DFT results

2H-MoS2 (P63/mmc) with F on 1% of the S sites (3.7×10²⁰ cm⁻³), bulk layered crystal, periodic array of neutral dopants, at the undoped r2SCAN+rVV10 lattice, site symmetry m, no spin-orbit coupling by TASK on r²SCAN+rVV10 geometries (remark: not checked against measurements; another form is close in energy, and other methods may prefer it; one dopant per cell can't show mixed charge states) => number of free carriers per dopant in the host's bands 0.00
InAlP2 (P-4m2) with O on 6.25% of the P sites (1.4×10²¹ cm⁻³), ordered alloy, periodic array of neutral dopants, at the undoped r2SCAN lattice, no spin-orbit coupling by DFT-r2SCAN (remark: not checked against measurements; one dopant per cell can't show mixed charge states) => number of free carriers per dopant in the host's bands 0.00
carbon-doped 2H-MoTe₂ (P63/mmc) at a doping level of 5.4×10²⁰ atoms/cm³ (2.08% Te-site substitution), non-SOC calculation, bulk layered phase, ordered array of charge-neutral dopants, undoped lattice constants from r2SCAN+rVV10 by TASK on r²SCAN+rVV10 geometries (remark: not checked against measurements; one dopant per cell can't show mixed charge states) => number of free carriers per dopant in the host's bands 0.00
Zn₂SnO₄ (P₄₁₂₂) with 6.25% of the Sn atoms replaced by Si (7.7×10²⁰ cm⁻³), neutral dopants arranged periodically, fixed undoped r2SCAN cell, without spin-orbit interaction by LAK on r²SCAN geometries (remark: not checked against measurements) => number of free carriers per dopant in the host's bands 0.00
heavily Sn-doped γ-InSe (R3m), [Sn] = 3.4×10²⁰ cm⁻³ (2% of In sites), bulk layered crystal, periodic array of neutral dopants, site beside 3 Se and 1 In (in its layer's upper half, along z), at the undoped r2SCAN+rVV10 lattice, site symmetry m, no spin-orbit coupling by TASK on r²SCAN+rVV10 geometries (remark: not checked against measurements; another form is close in energy, and other methods may prefer it; one dopant per cell can't show mixed charge states) => number of free carriers per dopant in the host's bands 0.00
2H-MoS2 (P63/mmc) with Br on 1.56% of the S sites (5.8×10²⁰ cm⁻³), bulk layered crystal, periodic array of neutral dopants, at the undoped r2SCAN+rVV10 lattice, site symmetry m, no spin-orbit coupling by TASK on r²SCAN+rVV10 geometries (remark: not checked against measurements; another form is close in energy, and other methods may prefer it; one dopant per cell can't show mixed charge states) => number of free carriers per dopant in the host's bands 0.00
GaAs (F-43m) with Zr on 6.25% of the Ga sites (1.4×10²¹ cm⁻³), periodic array of neutral dopants, at the undoped r2SCAN lattice, no spin-orbit coupling by HSE06 on r²SCAN geometries (remark: not checked against measurements; one dopant per cell can't show mixed charge states) => number of free carriers per dopant in the host's bands 0.00
2H-MoS₂ (space group P63/mmc) doped with 2.3×10²¹ cm⁻³ oxygen occupying 6.25% of the sulfur sites, non-SOC calculation, bulk layered phase, ordered array of charge-neutral dopants, undoped lattice constants from r2SCAN+rVV10 by HSE06 on r²SCAN+rVV10 geometries (remark: not checked against measurements) => number of free carriers per dopant in the host's bands 0.00, calculated band gap of the undoped host 1.489 eV
technetium-doped 2H-MoSe₂ (P63/mmc) at a doping level of 6.7×10²⁰ atoms/cm³ (4.17% Mo-site substitution), layered bulk, q = 0 dopants in a periodic supercell, cell fixed at the host r2SCAN+rVV10 lattice, dopant site mm2, spin-orbit coupling not included by TASK on r²SCAN+rVV10 geometries (remark: not checked against measurements; another form is close in energy, and other methods may prefer it; one dopant per cell can't show mixed charge states) => number of free carriers per dopant in the host's bands 0.00
Ia-3 phase of In₂O₃ with bismuth incorporated at 1.56% of its indium sites (4.8×10²⁰ dopants per cm³), neutral dopants periodically arranged on sites of symmetry -3 with 6-fold oxygen coordination, undoped lattice constants from r2SCAN, SOC omitted by LAK on r²SCAN geometries (remark: not checked against measurements; another form is close in energy, and other methods may prefer it; one dopant per cell can't show mixed charge states) => number of free carriers per dopant in the host's bands 0.00
AlN (P63mc) with B on 2.78% of the Al sites (1.3×10²¹ cm⁻³), periodic array of neutral dopants, at the undoped r2SCAN lattice, no spin-orbit coupling by HSE06 on r²SCAN geometries (remark: not checked against measurements) => number of free carriers per dopant in the host's bands 0.00, calculated band gap of the undoped host 5.582 eV, calculated gap between the doped cell's filled and empty bands (at the sampled k-points) 5.457 eV
β-phase Ga₂O₃ (C2/m) doped on Ga sites to Y/(Y + Ga) = 1.67 at.% (6.3×10²⁰ Y atoms/cm³), neutral dopant in a periodic supercell, site coordinated by 6 O, undoped r2SCAN lattice parameters, without SOC by TASK on r²SCAN geometries (remark: not checked against measurements) => number of free carriers per dopant in the host's bands 0.00
AlSb (F-43m) with Ge on 1.56% of the Al sites (2.7×10²⁰ cm⁻³), periodic array of neutral dopants, at the undoped r2SCAN+rVV10 lattice, no spin-orbit coupling by TASK on r²SCAN geometries (remark: not checked against measurements; one dopant per cell can't show mixed charge states) => number of free carriers per dopant in the host's bands 0.00
Sc-substituted GaP (F-43m, 3.12% Sc occupancy on the Ga site, 7.7×10²⁰ cm⁻³), neutral dopants arranged periodically, fixed undoped r2SCAN cell, without spin-orbit interaction by DFT-r2SCAN (remark: not checked against measurements) => number of free carriers per dopant in the host's bands 0.00
cubic SiC (3C, F-43m) with 3.12% of the carbon atoms replaced by lead (1.5×10²¹ cm⁻³), neutral dopants arranged periodically, fixed undoped r2SCAN cell, without spin-orbit interaction by HSE06 on r²SCAN geometries (remark: not checked against measurements) => number of free carriers per dopant in the host's bands 0.00, calculated band gap of the undoped host 2.223 eV, calculated gap between the doped cell's filled and empty bands (at the sampled k-points) 0.515 eV
Zn₂SnO₄ (P₄₁₂₂) with Ge replacing 25% of the Sn atoms, i.e. 3.1×10²¹ Ge atoms per cm³, neutral dopants arranged periodically, fixed undoped r2SCAN cell, without spin-orbit interaction by HSE06 on r²SCAN geometries (remark: not checked against measurements) => number of free carriers per dopant in the host's bands 0.00, calculated band gap of the undoped host 3.228 eV
Tl-doped 4H-SiC (P6₃mc, 3.0×10²¹ cm⁻³, 6.25% of C sites substituted), charge-neutral periodic doping, hexagonal site bonded to 4 silicon atoms, cell fixed to the undoped r2SCAN lattice, dopant site symmetry 3m, no spin-orbit interaction by LAK on r²SCAN geometries (remark: not checked against measurements; the structure may be peculiar to so small a cell; another form is close in energy, and other methods may prefer it; one dopant per cell can't show mixed charge states) => number of free carriers per dopant in the host's bands 0.00
GaN:Sc (P63mc, [Sc] = 1.2×10²¹ cm⁻³, 2.78% of Ga sites), neutral dopants arranged periodically, fixed undoped r2SCAN cell, without spin-orbit interaction by TASK on r²SCAN geometries (remark: not checked against measurements) => number of free carriers per dopant in the host's bands 0.00
2H-WS₂ (space group P63/mmc) doped with 2.3×10²¹ cm⁻³ tellurium occupying 6.25% of the sulfur sites, non-SOC calculation, bulk layered phase, ordered array of charge-neutral dopants, undoped lattice constants from r2SCAN+rVV10 by r²SCAN on r²SCAN+rVV10 geometries (remark: not checked against measurements) => number of free carriers per dopant in the host's bands 0.00
rutile GeO₂:W (P42/mnm) with W_Ge on 4.17% of Ge sites, 1.5×10²¹ cm⁻³, neutral dopant array, unrelaxed cell (undoped r2SCAN lattice), site symmetry mmm, SOC off by LAK on r²SCAN geometries (remark: not checked against measurements; another form is close in energy, and other methods may prefer it; one dopant per cell can't show mixed charge states) => number of free carriers per dopant in the host's bands 0.00
chlorine-doped 2H-WS₂ (P63/mmc) at a doping level of 5.7×10²⁰ atoms/cm³ (1.56% S-site substitution), bulk layered material, dopants in the neutral charge state, periodically repeated, pristine-host r2SCAN+rVV10 cell, Cs (m) point symmetry at the dopant site, without SOC by TASK on r²SCAN+rVV10 geometries (remark: not checked against measurements; another form is close in energy, and other methods may prefer it; one dopant per cell can't show mixed charge states) => number of free carriers per dopant in the host's bands 0.00
cubic ZnS (F-43m) with Ga on 1.56% of the Zn sites (4.0×10²⁰ cm⁻³), periodic array of neutral dopants, at the undoped r2SCAN lattice, no spin-orbit coupling by LAK on r²SCAN geometries (remark: not checked against measurements; one dopant per cell can't show mixed charge states) => number of free carriers per dopant in the host's bands 0.00
anatase TiO₂ (I41/amd) with a 6.25% Ge fraction on the Ti sublattice (1.8×10²¹ cm⁻³), neutral dopants arranged periodically, fixed undoped r2SCAN cell, without spin-orbit interaction by DFT-r2SCAN (remark: not checked against measurements) => number of free carriers per dopant in the host's bands 0.00
C-doped Si₃Ge (P-4m2, 1.04% of Si sites substituted, 3.8×10²⁰ cm⁻³), ordered alloy, periodic neutral dopants, site beside 4 Si, r2SCAN lattice of the undoped material, site symmetry -42m, SOC not included by LAK on r²SCAN geometries (remark: not checked against measurements; another form is close in energy, and other methods may prefer it) => number of free carriers per dopant in the host's bands 0.00